DFT results

Calculations on Th2IrI2 (space group C2/m, #12) with r2SCAN+rVV10 yield a field gradient Vzz (Th) of -15.2 ×10²¹ V/m², a field gradient's asymmetry (Th) of 0.37, a quadrupole coupling size (Th) of 1143 MHz, a highest NQR line (Th) of 334 MHz, a field gradient Vzz (I) of 3.23 ×10²¹ V/m² and a field gradient's asymmetry (I) of 0.36.

Calculations on NaInSn2I6 (space group R3, #146) with r2SCAN+rVV10 yield an energy above hull of 51 meV/atom, a cohesive energy of 2.60 eV/atom, a density of 4.57 g/cm³ and a formation energy with spin-orbit coupling of -0.644 eV/atom.

Calculations on La6Ge2AsTe3 (space group C2/m, #12) with r2SCAN+rVV10 yield an elastic constant (C46) of -8.8 GPa.

Calculations on BaAg(SeO4)2 (space group P-1) with r²SCAN yield an elastic constant (C45) of 1.0 GPa, an elastic constant (C46) of -1.8 GPa and an elastic constant (C56) of -11.9 GPa.

With r2SCAN+rVV10, we obtain for La3InS6 (space group Cmc2_1, #36) a shear modulus of 24.5 GPa, a Young's modulus of 65.0 GPa, a Poisson ratio of 0.32, a density of 4.50 g/cm³, a hydrostatic bulk modulus of 61.4 GPa and a universal anisotropy index of 0.31. As measured, La3InS6 (La3InS6 type, P21212) has a density of 5.2 g/cm³ (single crystal, directly measured density).

Calculations on RhPt5B3 (space group C2/m, #12) with r²SCAN yield a mean Bader basin volume (Rh) of 15.3 Å³, a mean Bader basin volume (Pt) of 17.3 Å³ and a mean Bader basin volume (B) of 5.5 Å³.

With r²SCAN, we obtain for Ca2Cu3Si2 (space group C2/m, #12) an interband ε2 (3 eV) of 10 and an interband ε2 (5 eV) of 6.5.

Calculations on silver(I) selenide (space group P4/nmm, #129) with r2SCAN+rVV10 yield a bulk modulus of 33 GPa.

Calculations on Mg2NiAl3 (space group P6_3/mmc, #194) with r²SCAN yield an elastic constant (C11) of 162 GPa, an elastic constant (C12) of 59.8 GPa, an elastic constant (C13) of 40.4 GPa, an elastic constant (C33) of 203 GPa and an elastic constant (C44) of 58.5 GPa.

Calculations on CaAu10Ga2 (space group Fmmm, #69) with r²SCAN yield a states at Fermi level with spin-orbit coupling of 0.28 per eV per atom.

Calculations on Ca2Cu2Au (space group C2/m) with r²SCAN yield a states at the Fermi level per eV per atom of its element (Ca 3d) of 0.41, a states at the Fermi level per eV per atom of its element (Cu 3d) of 0.061 and a states at the Fermi level per eV per atom of its element (Au 5d) of 0.050.

With r²SCAN, we obtain for Pd5AuIn2 (space group I4/mmm, #139) a calculated band gap with spin-orbit coupling of 0.00 eV.

Calculations on NaAgCa2Br6 (space group R3, #146) with r2SCAN+rVV10 shifted to the HSE06 gap yield a refractive index at long wavelengths of 1.80, an electronic permittivity of 3.25, a refractive index at 589 nm of 1.84, a birefringence at long wavelengths of 0.005, a birefringence at 589 nm of 0.005 and a Abbe number of 33.

With r²SCAN, we obtain for LaGa3Ge (space group Cmcm) a mean Bader charge (La) of 1.45 e, a mean Bader charge (Ga) of -0.19 e and a mean Bader charge (Ge) of -0.89 e.

With r2SCAN+rVV10, we obtain for C4H6N7NaO2 (space group P2_1/c, #14) an elastic constant (C44) of 10.7 GPa, an elastic constant (C55) of 18.1 GPa, an elastic constant (C66) of 4.1 GPa, an elastic constant (C15) of -8.5 GPa, an elastic constant (C25) of 0.1 GPa and an elastic constant (C35) of -3.6 GPa.

Calculations on Rb2NaNbSe4 (space group Fddd, #70) with r2SCAN+rVV10 yield an electron density of states mass of 1.7 m_e, an effective density of conduction states at 300 K of 5.5e+19 per cm³, a distance to the next conduction band of 0.10 eV, a hole mass of 2.9 m_e, a hole density of states mass of 5.0 m_e and an effective density of valence states at 300 K of 2.8e+20 per cm³.